Rb2CoF5 (Pmmm)
functional: r2SCAN+U
magnetic moment: 0.00 μB per atom

orthorhombic V₃Eu₅O₇S₆ (#59)
functional: DFT-r2SCAN
magnetic moment: 1.62 μB per atom

cubic CoZnK₂F₆ (#225)
functional: r2SCAN+U
magnetic moment: 0.00 μB per atom

orthorhombic Pt₅Co (#65)
functional: DFT-r2SCAN
magnetic moment: 0.60 μB per atom

monoclinic Sn₂MnF₁₁ (#5)
functional: r2SCAN+U
magnetic moment: 0.29 μB per atom

trigonal MoAgCsCl₆ (#149)
functional: r2SCAN+U+rVV10
magnetic moment: 0.22 μB per atom

monoclinic IrCdLa₂O₆ (#14)
functional: DFT-r2SCAN
magnetic moment: 0.00 μB per atom

orthorhombic VTi₅N₃ (#65)
functional: DFT-r2SCAN
magnetic moment: 0.00 μB per atom

monoclinic CrLi₂Cl₄ (#15)
functional: r2SCAN+U
magnetic moment: 0.00 μB per atom

tetragonal GaMnMgO₄ (#91)
functional: r2SCAN+U
magnetic moment: 0.00 μB per atom

tetragonal AlFe₂O₄ (#119)
functional: r2SCAN+U
magnetic moment: 0.00 μB per atom

BaNi2Cu (R-3m)
functional: DFT-r2SCAN
magnetic moment: 0.00 μB per atom